According to DFT (PBEsol), tetragonal GaBP$_2$ in P$\bar{4}$m2, no. 115 has a formation energy of -0.20 eV per atom.

According to r2SCAN+D3(BJ), trigonal TiPt$_2$S$_3$Se$_3$ in P3m1, no. 156 (under biaxial strain of +0.8% in the (0001) plane) has a volume of 20.6 Å³ per atom.

At the HSE06 hybrid DFT level, trigonal Ni$_2$PdSn$_2$ in P3m1, no. 156 (+1.5% biaxial (0001) strain at constant perpendicular cell length) shows a density of states within about 0.2 eV of the Fermi level of 0.329 states/eV per atom.

According to SevenNet-0 (machine-learned potential), CrFe2ZnN in P4/mmm has a shear modulus (Hill average) of 51.43 GPa, a Young's modulus (Hill average) of 142.7 GPa, an elastic constant C11 of 329.0 GPa, an elastic constant C12 of 198.8 GPa, an elastic constant C13 of 147.0 GPa and an elastic constant C33 of 277.9 GPa.

According to HSE06 hybrid DFT, monoclinic Sr$_3$WO$_6$ in C2/m, no. 12 (under biaxial strain of +1% in the (010) plane) has a calculated band gap of 4.42 eV.

At the revPBE0+SOC level, C8O4Se2 in Pca21 (on the lattice of C8O4S2) shows a calculated band gap of 2.81 eV.

At the HSE06 hybrid DFT level, monoclinic La$_2$Pd$_4$Pt$_2$In in C2/m, no. 12 (remark: doubtful: it includes the strain energy of another functional's geometry) shows a formation energy of -0.97 eV per atom.

According to MACE-MPA-0 (machine-learned potential), monoclinic Zr$_2$Ti$_2$S$_7$Se in Cm, no. 8 has a shear modulus (Hill average) of 25.28 GPa, a Young's modulus (Hill average) of 63.70 GPa, a Poisson's ratio (Hill average) of 0.260, a longitudinal speed of sound in a polycrystal of 4.663 km/s, a transverse speed of sound in a polycrystal of 2.656 km/s and an elastic Debye temperature of 311.5 K.

According to PET-MAD-S 1.6 (machine-learned potential), tetragonal HfTiTl$_4$Al$_6$ in I$\bar{4}$2m, no. 121 (remark: without LO-TO splitting) has a highest zone-center phonon of 293 cm⁻¹.

According to DFT (PBEsol), monoclinic CaSnSb$_2$O$_8$ in C2/m, no. 12 (keeping the SrSnSb$_2$O$_8$ lattice) has a calculated band gap of 1.24 eV.

According to SevenNet-0 (machine-learned potential), tetragonal MoRh$_6$Sn in P4/mmm, no. 123 has a volume of 15.1 Å³ per atom.

According to DFT (PBEsol), monoclinic SrO$_4$ in C2/c, no. 15 has a reflectance at 589 nm of 80.94 %, a refractive index at 589 nm of 0.061, an extinction coefficient at 589 nm of 0.405, a refractive index at 193 nm of 1.692 and an extinction coefficient at 193 nm of 0.361.